DFT results

Formula; Space group; Case; Theory; Result
V5Nb(10-10); P-3m1; 3.7 Å slab; AM05; electronic density of states near the Fermi level (within about 0.2 eV) 1.710 states/eV per atom
AlNi2Tm2; Immm; -; DFT (r2SCAN); "electronic density of states near the Fermi level (within about 0.2 eV) 1.595 states/eV per atom; spin polarisation in the vicinity of the Fermi level -58.73 %; largest local spin magnetic moment μ_spin 1.626 Bohr magnetons"
Co5Ir4; I4/mmm; -; hybrid DFT (HSE06); "electronic density of states near the Fermi level (within about 0.2 eV) 0.532 states/eV per atom; spin polarisation in the vicinity of the Fermi level -11.09 %; largest local spin magnetic moment μ_spin 2.198 Bohr magnetons"
NbRu5Al4; P4/mmm; (110) surface, 4.3 Å film; DFT (r2SCAN); electronic density of states near the Fermi level (within about 0.2 eV) 1.200 states/eV per atom